Simulation summary

Crystal, Symmetry, System, experiment, Method, Remark, Result
Ge3Si6C, "R3m, rhombohedral", -, -, PBEsol, -, heat of formation 0.22 eV/atom
WAl2Cu, P4/mmm, -, -, EAM (force field), doubtful: it relaxed to a cell whose proportions differ from the given one's by over 8%, C44 51.27 GPa; Poisson's ratio νH in the Hill approximation 0.379; longitudinal acoustic velocity (polycrystalline average) 4.303 km/s; aggregate shear-wave velocity VS 1.903 km/s; ΘD (elastic) 253.4 K
SrPd2As2, "I4/mmm, tetragonal", -, -, PET-OMat-S (machine-learned potential), -, heat of formation -0.76 eV/atom
ordered Sr0.5Ca0.5YAu2Zn2, "C2/m, monoclinic", under biaxial strain of +2.4% in the (001) plane, -, r2SCAN, "doubtful: the average over energy may be far from the value at the Fermi level itself, and can even change the other way", D(E) averaged from about 0.4 eV below to about 0.4 eV above EF 0.583 states/eV per atom
Be3MgSeTe3, "R3m, rhombohedral", uniaxial [0001] strain of -0.8%, -, r2SCAN, -, theoretical direct band gap 2.149 eV
Ba2ZnO2Br2, C2/m, on the lattice of Sr2ZnO2Br2, -, HSE06, -, theoretical direct band gap 5.692 eV
MgZn2Se3, "P31m, trigonal", -, -, OFR2, -, me* 0.14 m₀
CoGa2, P4/mmm, +2% biaxial strain in the (110) plane, -, rev-vdW-DF2, -, D(E) averaged from about 0.2 eV below to about 0.2 eV above EF 0.579 states/eV per atom; mean Fermi velocity ⟨vF⟩ 5.024 10⁵ m/s; strain energy 7.529 meV per atom; direction-averaged in-plane stress σip (positive for tension) 4.176 GPa
Hf5Cr, "Cmmm, orthorhombic", -, -, LDA, doubtful: it includes the strain energy of another functional's geometry, heat of formation 0.13 eV/atom
In2Al2N3P, "Cm, monoclinic", uniaxial [001] strain of +0.5%, -, r2SCAN, -, strain energy 0.201 meV per atom; tension-positive uniaxial stress 0.850 GPa
LaZnGe, "P6/mmm, hexagonal", -, -, BLYP, doubtful: it includes the strain energy of another functional's geometry, heat of formation -0.47 eV/atom
ordered In0.5Ga0.5Te0.5S2.5, "P1, triclinic", -, -, PBEsol, doubtful: it relaxed to a cell whose proportions differ from the given one's by over 8%, longitudinal acoustic velocity (polycrystalline average) 2.713 km/s; aggregate shear-wave velocity VS 1.565 km/s; ΘD (elastic) 174.2 K
CoB, "P-6m2, hexagonal", fixed RuB cell, -, PBEsol+SOC, -, D(E) averaged from about 0.2 eV below to about 0.2 eV above EF 0.731 states/eV per atom; mean Fermi velocity ⟨vF⟩ 2.410 10⁵ m/s; largest on-site spin moment 0.354 Bohr magnetons
ZnHfN2, "P3m1, trigonal", -, -, r2SCAN, -, average volume per atom 12.0 Å³/atom
SnGe4C, I-4m2, at 2 GPa, -, r2SCAN, -, average volume per atom 20.1 Å³/atom
BaBi2ZrO6, R-3, at 4.5 GPa, -, HISS+SOC, -, theoretical direct band gap 4.052 eV
ordered Ge0.5Sn0.5S1.5Te0.5, "P3m1, trigonal", under biaxial strain of -1.5% in the (0001) plane, -, rev-vdW-DF2, -, D(E) averaged from about 0.2 eV below to about 0.2 eV above EF 0.509 states/eV per atom; direction-averaged in-plane stress σip (positive for tension) -0.938 GPa
Ti2SeO, "P-62m, hexagonal", -, -, PBEsol, -, D(E) averaged from about 0.4 eV below to about 0.4 eV above EF 0.297 states/eV per atom; max. Γ phonon freq. (computed cell) 433.3 cm^-1
BaCu2Ga2, "I4/mmm, tetragonal", -, -, HSEsol, -, theoretical electronic band gap 0.00 eV
Fe3N2, I4/mmm, "+1.5% uniaxial strain along [100], other dimensions held", -, PBEsol+SOC, not the ground state, D(E) averaged from about 0.4 eV below to about 0.4 eV above EF 1.171 states/eV per atom; largest on-site spin moment 2.582 Bohr magnetons; largest single-atom μ_orb (magnitude) 0.068 Bohr magnetons
YRuSi, P4/nmm, -, -, LDA, without LO-TO splitting, ω_max(Γ) 358 cm^-1
K2CdGeS4, I-4, -, -, HSE06, -, average volume per atom 27.6 Å³/atom
Hf3WN4, "Cmmm, orthorhombic", -, -, MACE-MPA-0 (machine-learned potential), -, bulk elastic modulus 292 GPa
Mg3Cu2Sn, "P4/mmm, tetragonal", -, -, PET-OMAD-S (machine-learned potential), without LO-TO splitting, ω_max(Γ) 266 cm^-1
RbCs2P, "Fm-3m, cubic", -, -, PBEsol, -, harmonic average of the effective mass of holes over crystal directions 0.800 m₀; G_VRH 4.17 GPa; isotropic Young's modulus in the Voigt–Reuss–Hill (VRH) scheme 11.39 GPa; C11 14.44 GPa; C12 13.90 GPa
InGa3P4, P3m1, -1.2% biaxial strain in the (10-10) plane, -, PBEsol, -, theoretical electronic band gap 0.71 eV
ordered Ga0.2Al0.8As0.8Sb0.2, "Imm2, orthorhombic", -, -, HSE12, -, theoretical electronic band gap 2.01 eV
CdMgZnTe3, "Cc, monoclinic", -, -, PBEsol, -, me* 0.11 m₀
BeSe, P4/nmm, +1% uniaxial strain along [100], unstrained BeSe (F-43m): band gap 4.2 eV, HISS, -, theoretical electronic band gap 3.89 eV
ZrW2N3, "R32, rhombohedral", -, -, optB88-vdW, doubtful: it includes the strain energy of another functional's geometry, heat of formation -0.87 eV/atom
CaTa2O6, P4/mmm, -, -, PET-OMat-S (machine-learned potential), -, C44 55.78 GPa; Poisson's ratio νH in the Hill approximation 0.299; longitudinal acoustic velocity (polycrystalline average) 6.950 km/s; aggregate shear-wave velocity VS 3.722 km/s; ΘD (elastic) 516.4 K
ZrTi2Se6, "P-3m1, trigonal", "ε = -3.6% along [1-100], all other strain components zero", -, rVV10, without LO-TO splitting, ω_max(Γ) 289 cm^-1